Simulation summary

orthorhombic MgTa2N4 (space group Cmcm); a fit to the RPA's screening (on r2SCAN's bands); screening wavenumber 1.42 Å⁻¹